PBEsol ΔSCF on r²SCAN geometries predicts that the N_O-Al_Hf complex in m-HfO₂ (charge +2, on the O site with 3 Hf at 2.04 to 2.14 Å, atom: Hf with 6 O at 2.03 to 2.22 Å and 1 N at 2.43 Å, 2.2 Å from the defect) (remark: such values missed their lab check, which had only other elements; the frozen core may make Hf's shifts 10 to 20% too large) has a core-level Hf 4f binding-energy shift (relative to the perfect crystal) of 0.41 eV.

HSE06 ΔSCF predicts that a Hf atom (bonded to 5 O at 1.97 to 2.17 Å; 2.3 Å from the defect's centre; 1.2 Å into the monoclinic HfO2 from the interface) at an O vacancy (charge +2; 0.5 Å into the monoclinic HfO2 from the interface) in a stack of m-HfO₂(001) on a-SiO₂ (remark: atoms' shifts narrowly missed their lab check; one small model of the interface; atoms move off their sites; the frozen core made Hf's shifts 21% too large in test molecules) has a core-level Hf 4f binding-energy shift (relative to the same atom without the defect) of 0.79 eV.

HSE06 ΔSCF on r²SCAN geometries predicts that the F_O-C_O complex in ordered Hf₀.₅Zr₀.₅O₂ (Pc) (polar orthorhombic phase, Hf and Zr in alternate (001) planes, charge -1, on the O site with 2 Hf at 2.12 to 2.24 Å and 2 Zr at 2.15 to 2.26 Å and the O site with 2 Zr at 2.03 to 2.16 Å and 1 Hf at 2.13 Å, atom: Hf with 5 O at 2.08 to 2.20 Å, 1 C at 2.15 Å and 1 F at 2.27 Å, 2.1 Å from the defect) (remark: such values missed their lab check, which had only other elements; the frozen core may make Hf's shifts 10 to 20% too large) has a core-level Hf 4f binding-energy shift (relative to the perfect crystal) of -0.85 eV.

r²SCAN ΔSCF on HSE06 geometries predicts that a Hf atom (bonded to 6 O at 2.01 to 2.14 Å; 1.6 Å into the orthorhombic HfO2 from the interface) in a stack of o-HfO₂(100) on a-Al₂O₃ (remark: atoms' shifts narrowly missed their lab check; one small model of the interface; the frozen core made Hf's shifts 21% too large in test molecules) has a core-level Hf 4f binding-energy shift (relative to the mean line inside the orthorhombic HfO2) of -0.29 eV.